{"compound": "ilmenite-type MgGeO₃", "space_group": "R-3", "system": "at 2.5 GPa", "method": "TASK", "mean electron mass [m_e]": 0.44}
{"compound": "SnPt2Te6", "space_group": "P-3m1", "system": "-0.8% uniaxial strain along [0001]", "method": "PBE+D3(BJ)", "mean transverse strain [%]": 0.214}
{"compound": "Zr3Ta5C8", "space_group": "R-3m", "system": "+1.6% uniaxial strain along [0001], other dimensions held", "method": "GGA-PBEsol", "calculated band gap [eV]": 0.00}
{"compound": "LaAl3C3", "space_group": "P63/mmc", "system": "+2.4% biaxial strain in the (0001) plane", "method": "GGA-PBEsol", "density of states within about 0.4 eV of the Fermi level [states/eV per atom]": 0.158, "energy relative to the unstrained cell [meV/atom]": 14.95, "mean in-plane stress, positive in tension [GPa]": 7.248}
{"compound": "Sc₅YN₆", "space_group": "P-3m1", "method": "PET-OMAD-S (machine-learned potential)", "remark": "without LO-TO splitting", "top optical phonon [cm-1]": 649}
{"compound": "ordered Cd₀.₅Zn₀.₅Se", "space_group": "P3m1", "method": "PET-OMAD-S (machine-learned potential)", "shear modulus (Hill average) [GPa]": 19.68, "Young's modulus (Hill average) [GPa]": 52.79, "elastic constant C11 [GPa]": 79.94, "elastic constant C12 [GPa]": 43.51, "elastic constant C13 [GPa]": 37.82, "elastic constant C33 [GPa]": 100.9}
{"compound": "ordered In₀.₅Sc₀.₅N", "space_group": "P3m1", "method": "GGA-PBE", "static permittivity": 13.3}
{"compound": "ordered Si₀.₇₅Sn₀.₂₅", "space_group": "P-4m2", "system": "under biaxial strain of +1.6% in the (001) plane, other dimensions fixed", "method": "GW (G₀W₀@PBE)", "calculated smallest direct gap [eV]": 0.887}
{"compound": "NiFeO₂", "space_group": "C2/m", "system": "+1% uniaxial deformation along [010]", "method": "SCAN", "remark": "doubtful: the average over energy may be far from the value at the Fermi level itself, and can even change the other way", "density of states within about 0.4 eV of the Fermi level [states/eV per atom]": 0.464}
{"compound": "InAl7P5As3", "space_group": "Cm", "system": "on the lattice of InGa7P5As3", "method": "GGA-PBEsol", "mean electron mass [m_e]": 0.34}
{"compound": "CrMo₇N₈", "space_group": "Pmm2", "system": "biaxial ε∥ = +1.2%, (001) plane", "method": "GGA-PBEsol", "volume [Å³/atom]": 9.7}
{"compound": "Se", "space_group": "Pmma", "system": "biaxial ε∥ = +3%, (001) plane", "method": "DFT-LDA", "density of states within about 0.2 eV of the Fermi level [states/eV per atom]": 0.514, "mean Fermi velocity [10⁵ m/s]": 9.395}
{"compound": "AlGaNAs", "space_group": "Pmm2", "method": "r²SCAN", "density of states within about 0.2 eV of the Fermi level [states/eV per atom]": 0.084}
{"compound": "Sn₂ZnCdO₆", "space_group": "R3", "system": "+2.25% uniaxial deformation along [0001]", "method": "MACE-MPA-0 (machine-learned potential)", "energy relative to the unstrained cell [meV/atom]": 2.546, "uniaxial stress, positive in tension [GPa]": 2.837}
{"compound": "PdTeSe", "space_group": "P2₁/c", "system": "-0.8% uniaxial deformation along [001]", "method": "DFT-LDA", "density of states within about 0.4 eV of the Fermi level [states/eV per atom]": 0.553}
{"compound": "ordered Zr₀.₂₅Ti₀.₇₅O₂", "space_group": "P-4m2", "system": "biaxial ε∥ = -3.6%, (110) plane", "method": "GFN1-xTB (tight binding)", "mean electron mass [m_e]": 1.18}
{"compound": "In4SbP3", "space_group": "P-43m", "method": "r2SCAN+D3(BJ)-ATM", "elastic constant C44 [GPa]": 39.89, "Poisson's ratio (Hill average)": 0.291, "Vickers hardness (empirical estimate) [GPa]": 4.572, "longitudinal speed of sound in a polycrystal [km/s]": 4.504, "transverse speed of sound in a polycrystal [km/s]": 2.445, "elastic Debye temperature [K]": 268.7}
{"compound": "ordered Ge₀.₂₅Si₀.₇₅O₂", "space_group": "C2/m", "method": "RPBE+D3", "hole mass (harmonic mean over directions) [m_e]": 1.287}
{"compound": "Au3CuSn4", "space_group": "P2/m", "system": "-0.8% biaxial strain in the (010) plane", "method": "r²SCAN", "lattice constant a [Å]": 5.413, "lattice constant b [Å]": 4.364, "lattice constant c [Å]": 7.379, "density [g/cm³]": 10.76, "mean distance to the nearest neighbour [Å]": 2.732, "shortest distance from Sn to its first shell of neighbours [Å]": 2.754}
{"compound": "Zn₃CdSO₃", "space_group": "Pm", "method": "PET-OMat-S (machine-learned potential)", "lowest optical phonon at the zone centre (negative if imaginary) [cm⁻¹]": 41.21}
{"compound": "PtCo₂Ge", "space_group": "Fm-3m", "method": "GGA-PBE", "net moment [μB/atom]": 0.68}
{"compound": "In₃AsSb₂", "space_group": "I-4m2", "method": "PET-MAD-S 1.6 (machine-learned potential)", "volume [Å³/atom]": 32.7}
{"compound": "Al₂Ce₂GeSi", "space_group": "Imm2", "method": "GGA-PBE", "longest distance from Al to its first shell of neighbours [Å]": 2.470}
{"compound": "NbRuO₄", "space_group": "Cmmm", "system": "+1.2% uniaxial deformation along [100]", "method": "DFT-LDA", "volume [Å³/atom]": 10.9}